r2SCAN run on Y8IrZn2 [C2/m] finished: plasma frequency = 1.99 eV, rms Fermi velocity = 2.81 ×10⁵ m/s, resistivity times mean free path = 36.7 ×10⁻¹⁶ Ω m², lowest plasma frequency = 1.71 eV, highest plasma frequency = 2.29 eV, resistivity times mean free path along best axis = 29.3 ×10⁻¹⁶ Ω m²
r2SCAN run on Mg6AlBi [Amm2] finished: plasma frequency = 5.51 eV, rms Fermi velocity = 8.53 ×10⁵ m/s, resistivity times mean free path = 14.6 ×10⁻¹⁶ Ω m², lowest plasma frequency = 5.21 eV, highest plasma frequency = 5.70 eV, resistivity times mean free path along best axis = 13.8 ×10⁻¹⁶ Ω m²
r2SCAN+U run on Sr3YFe2O9 [No. 164] finished: plasma frequency = 2.20 eV, rms Fermi velocity = 4.16 ×10⁵ m/s, resistivity times mean free path = 42.9 ×10⁻¹⁶ Ω m², lowest plasma frequency = 2.19 eV, highest plasma frequency = 2.23 eV, resistivity times mean free path along best axis = 42.0 ×10⁻¹⁶ Ω m²
r2SCAN run on Rh4Sn3Te [Pm] finished: plasma frequency = 3.28 eV, rms Fermi velocity = 5.92 ×10⁵ m/s, resistivity times mean free path = 28.1 ×10⁻¹⁶ Ω m², lowest plasma frequency = 2.22 eV, highest plasma frequency = 4.45 eV, resistivity times mean free path along best axis = 15.8 ×10⁻¹⁶ Ω m²
r2SCAN run on BaRh6Bi4 [No. 187] finished: plasma frequency = 2.83 eV, rms Fermi velocity = 3.51 ×10⁵ m/s, resistivity times mean free path = 24.0 ×10⁻¹⁶ Ω m², lowest plasma frequency = 2.72 eV, highest plasma frequency = 3.02 eV, resistivity times mean free path along best axis = 21.7 ×10⁻¹⁶ Ω m²
r2SCAN run on La3AgN3 [No. 123] finished: plasma frequency = 3.05 eV, rms Fermi velocity = 4.56 ×10⁵ m/s, resistivity times mean free path = 27.0 ×10⁻¹⁶ Ω m², lowest plasma frequency = 2.17 eV, highest plasma frequency = 3.40 eV, resistivity times mean free path along best axis = 22.5 ×10⁻¹⁶ Ω m²
r2SCAN run on MgCoAl5 [No. 123] finished: plasma frequency = 4.80 eV, rms Fermi velocity = 6.22 ×10⁵ m/s, resistivity times mean free path = 14.8 ×10⁻¹⁶ Ω m², lowest plasma frequency = 4.70 eV, highest plasma frequency = 4.84 eV, resistivity times mean free path along best axis = 14.0 ×10⁻¹⁶ Ω m²
r2SCAN run on Sr6NiPt [No. 163] finished: plasma frequency = 1.71 eV, rms Fermi velocity = 2.72 ×10⁵ m/s, resistivity times mean free path = 49.0 ×10⁻¹⁶ Ω m², lowest plasma frequency = 1.67 eV, highest plasma frequency = 1.81 eV, resistivity times mean free path along best axis = 43.1 ×10⁻¹⁶ Ω m²